First-principles data

MoSi$_{2}$(s) formation via MoCl$_{4}$(g) + 4 SiH$_{3}$N(CH$_{3}$)$_{2}$(g) → MoSi$_{2}$(s) + 4 CH$_{3}$NCH$_{2}$(g) + 2 SiCl$_{2}$(g) + 8 H$_{2}$(g)
functional: optB88-vdW//rev-vdW-DF2
remark: this method missed its lab check, putting depositions too far uphill
ZPE-uncorrected reaction energy (electronic energies only): 4.81 eV
Gibbs free energy of reaction at 200 °C and 1 bar partial pressure of each gas: -1.51 eV
Gibbs free energy of reaction at 300 °C and 1 bar partial pressure of each gas: -2.61 eV
Gibbs free energy of reaction at 400 °C and 1 bar partial pressure of each gas: -3.72 eV

reaction Mo(N(CH3)2)4(g) + 4 BH3(g) → Mo(s) + 4 BH2N(CH3)2(g) + 2 H2(g)
functional: rev-vdW-DF2
remark: this method missed its lab check, putting depositions too far uphill
ZPE-uncorrected reaction energy (electronic energies only): -8.36 eV
Gibbs free energy of reaction at 200 °C and 1 bar partial pressure of each gas: -8.56 eV
Gibbs free energy of reaction at 300 °C and 1 bar partial pressure of each gas: -8.63 eV
Gibbs free energy of reaction at 400 °C and 1 bar partial pressure of each gas: -8.71 eV

the reaction 2 Ni(dmap)2(g) + 13 AlH(CH3)2(g) → Ni2Al3(s) + 4 Al(dmap)(CH3)2(g) + 6 Al(CH3)3(g) + 13/2 H2(g), dmap: 1-dimethylamino-2-propoxide
functional: optB88-vdW//rev-vdW-DF2
remark: this method missed its lab check, putting depositions too far uphill
ZPE-uncorrected reaction energy (electronic energies only): -16.72 eV
Gibbs free energy of reaction at 200 °C and 1 bar partial pressure of each gas: -15.66 eV
Gibbs free energy of reaction at 300 °C and 1 bar partial pressure of each gas: -15.52 eV
Gibbs free energy of reaction at 400 °C and 1 bar partial pressure of each gas: -15.39 eV

reaction 1/2 [RuCl2(CO)3]2(g) + Zn(C2H5)2(g) → Ru(s) + ZnCl2(g) + C2H4(g) + C2H6(g) + 3 CO(g)
functional: r2SCAN+rVV10//rev-vdW-DF2
remark: this method missed its lab check, putting depositions too far uphill
ZPE-uncorrected reaction energy (electronic energies only): 1.95 eV
Gibbs free energy of reaction at 200 °C and 1 bar partial pressure of each gas: -1.32 eV
Gibbs free energy of reaction at 300 °C and 1 bar partial pressure of each gas: -1.95 eV
Gibbs free energy of reaction at 400 °C and 1 bar partial pressure of each gas: -2.56 eV

tungsten film growth reaction W(CO)$_{6}$(g) + 6 N$_{2}$O(g) → W(s) + 6 CO$_{2}$(g) + 6 N$_{2}$(g)
functional: r2SCAN+rVV10//rev-vdW-DF2
remark: this method missed its lab check, putting depositions too far uphill
ZPE-uncorrected reaction energy (electronic energies only): -16.77 eV
Gibbs free energy of reaction at 200 °C and 1 bar partial pressure of each gas: -20.03 eV
Gibbs free energy of reaction at 300 °C and 1 bar partial pressure of each gas: -20.66 eV
Gibbs free energy of reaction at 400 °C and 1 bar partial pressure of each gas: -21.30 eV

reaction Ni(iPr-dad)2(g) + Al(CH3CH(CH2)CH3)3(g) → NiAl(s) + 2 iPr-dad(g) + 3 CH3C(CH2)CH3(g) + 3/2 H2(g), iPr-dad: 1,4-diisopropyl-1,4-diazabutadiene
functional: optB88-vdW//rev-vdW-DF2
remark: this method missed its lab check, putting depositions too far uphill
ZPE-uncorrected reaction energy (electronic energies only): 1.87 eV
Gibbs free energy of reaction at 200 °C and 1 bar partial pressure of each gas: -2.15 eV
Gibbs free energy of reaction at 300 °C and 1 bar partial pressure of each gas: -2.88 eV
Gibbs free energy of reaction at 400 °C and 1 bar partial pressure of each gas: -3.61 eV

reaction Co(CO)3(NO)(g) + O3(g) → Co(s) + 3 CO2(g) + NO(g)
functional: r2SCAN+rVV10//rev-vdW-DF2
remark: this method missed its lab check, putting depositions too far uphill
ZPE-uncorrected reaction energy (electronic energies only): -7.88 eV
Gibbs free energy of reaction at 200 °C and 1 bar partial pressure of each gas: -8.89 eV
Gibbs free energy of reaction at 300 °C and 1 bar partial pressure of each gas: -9.11 eV
Gibbs free energy of reaction at 400 °C and 1 bar partial pressure of each gas: -9.32 eV

reaction ZrBr$_{4}$(gas) + 2 Si$_{2}$H$_{6}$(gas) ⟶ ZrSi$_{2}$(solid) + 2 SiBr$_{2}$(gas) + 6 H$_{2}$(gas)
functional: rev-vdW-DF2
remark: this method missed its lab check, putting depositions too far uphill
ZPE-uncorrected reaction energy (electronic energies only): 2.44 eV
Gibbs free energy of reaction at 200 °C and 1 bar partial pressure of each gas: -0.51 eV
Gibbs free energy of reaction at 300 °C and 1 bar partial pressure of each gas: -1.06 eV
Gibbs free energy of reaction at 400 °C and 1 bar partial pressure of each gas: -1.62 eV

the reaction Zr(N(CH3)2)3Cp(g) + 2 [Al(N(CH3)2)3]2(g) → ZrAl3(s) + AlCp(g) + 15 CH3NCH2(g) + 15/2 H2(g)
functional: optB88-vdW//rev-vdW-DF2
remark: this method missed its lab check, putting depositions too far uphill
ZPE-uncorrected reaction energy (electronic energies only): 27.08 eV
Gibbs free energy of reaction at 200 °C and 1 bar partial pressure of each gas: 9.19 eV
Gibbs free energy of reaction at 300 °C and 1 bar partial pressure of each gas: 6.05 eV
Gibbs free energy of reaction at 400 °C and 1 bar partial pressure of each gas: 2.90 eV

reaction Ti(CH3)2Cp2(g) + SiH3CH3(g) → TiSi(s) + 16/7 CpH(g) + H2(g) + 11/7 CH4(g)
functional: r2SCAN+rVV10//rev-vdW-DF2
remark: this method missed its lab check, putting depositions too far uphill
ZPE-uncorrected reaction energy (electronic energies only): 0.63 eV
Gibbs free energy of reaction at 200 °C and 1 bar partial pressure of each gas: -1.21 eV
Gibbs free energy of reaction at 300 °C and 1 bar partial pressure of each gas: -1.57 eV
Gibbs free energy of reaction at 400 °C and 1 bar partial pressure of each gas: -1.92 eV

reaction Ni(CH2CHCH2)Cp(g) + 3 SiH4(g) → NiSi2(s) + CpH(g) + SiH3CH2CHCH2(g) + 4 H2(g)
functional: RPBE//rev-vdW-DF2
remark: this method missed its lab check, putting depositions too far uphill
ZPE-uncorrected reaction energy (electronic energies only): -1.72 eV
Gibbs free energy of reaction at 200 °C and 1 bar partial pressure of each gas: -2.82 eV
Gibbs free energy of reaction at 300 °C and 1 bar partial pressure of each gas: -3.05 eV
Gibbs free energy of reaction at 400 °C and 1 bar partial pressure of each gas: -3.28 eV

reaction Ir(CH2CHCH2)(CO)3(g) + 19/4 O2(g) → Ir(s) + 6 CO2(g) + 2 H2(g) + 1/2 H2O(g)
functional: optB88-vdW//rev-vdW-DF2
remark: this method missed its lab check, putting depositions too far uphill
ZPE-uncorrected reaction energy (electronic energies only): -20.81 eV
Gibbs free energy of reaction at 200 °C and 1 bar partial pressure of each gas: -22.18 eV
Gibbs free energy of reaction at 300 °C and 1 bar partial pressure of each gas: -22.43 eV
Gibbs free energy of reaction at 400 °C and 1 bar partial pressure of each gas: -22.68 eV